DFT results

formula, symmetry, method, remark, result
ReW5Ta, "Fmm2, orthorhombic", DFT (r2SCAN), -, cell volume per atom 16.0 A^3/atom
AsSb3S3Te3, Pm, rMS-RPBEl, doubtful: it includes the strain energy of another functional's geometry, E_f -0.04 eV/atom